NbMo (Imma); r2SCAN; ρ(300 K) 5.8 micro-ohm cm
MgScNO (Pmma); HSE06; polycrystalline transverse sound velocity 4.523 km/s; Debye temperature ΘD from the average sound velocity 651.6 K